PBE gives Ag2AuNi3 (No. 164) (using the Ni3AuIn2 cell parameters) a ρ_0 × λ (∥ c) of 9.329 10⁻¹⁶ Ω m².
PBEsol predicts that LuNi2B2C (I4/mmm) has a ρ_0 × λ (∥ c) of 10.27 10⁻¹⁶ Ω m².
PBE gives α-Pd3Nb (using the NbAl3 cell parameters) (remark: doubtful) a ρ_0 × λ (∥ c) of 29.50 10⁻¹⁶ Ω m².
PBEsol gives MoTaN (No. 129) a ρ_0 × λ (∥ c) of 69.23 10⁻¹⁶ Ω m².
PBE gives NiAl3 (R-3m) a ρ_0 × λ (∥ c) of 13.83 10⁻¹⁶ Ω m².
PBE predicts that TiZr2C3 (No. 164) has a ρ_0 × λ (∥ c) of 25.25 10⁻¹⁶ Ω m².
PBE predicts that TiCuAl2 (R3m) has a ρ_0 × λ (∥ c) of 29.76 10⁻¹⁶ Ω m².
PBE predicts that TiW4 (No. 87) has a ρ_0 × λ (∥ c) of 7.795 10⁻¹⁶ Ω m².
PBE predicts that TiTaCo2 (P4/mmm) has a ρ_0 × λ (∥ c) of 16.25 10⁻¹⁶ Ω m².
PBE predicts that CuAu I (under 1.5 GPa pressure) has a ρ_0 × λ (∥ c) of 9.074 10⁻¹⁶ Ω m².
PBE predicts that RuNiSi3 (I4mm) has a ρ_0 × λ (∥ c) of 21.29 10⁻¹⁶ Ω m².
PBEsol gives PtBaGe (No. 187) (using the BaPtSb cell parameters) a ρ_0 × λ (∥ c) of 19.48 10⁻¹⁶ Ω m².